First-principles data

## orthorhombic ordered In2Se0.5S2.5 (#59)
r2SCAN+rVV10 results
theoretical density: 4.77 g/cm³
E_compound − E_competing phases: 69 meV/atom
atomization energy per atom: 3.54 eV atom⁻¹

## hexagonal Ga16SbY7 (#191), (11-22)-oriented surface
r2SCAN results
work function: 4.04 eV